## diamond cubic Si, hafnium interstitial (Hf_{i}), charge +1, spin 3/2, about Td symmetry, nucleus: Si with 4 Si at 2.34 to 2.36 Å, 4.54 Å from the atom with the most spin, mean of 12 alike
DD-PBE0 on HSE06 geometries results
remark: the isotropic part lacks core polarization
isotropic part of the ²⁹Si hyperfine tensor: -6.00 MHz
²⁹Si dipolar hyperfine coupling T (A∥ = a_iso + 2T): -0.09 MHz